| formula | space group | system | functional | energy relative to the unstrained structure [meV atom⁻¹] | stress along the uniaxial loading direction (positive for tension) [GPa] |
|---|---|---|---|---|---|
| monoclinic CsRbK$_2$Cd$_4$As$_4$ | C2/m | +2.4% [001] uniaxial strain | DFT-r2SCAN | 3.946 | 1.649 |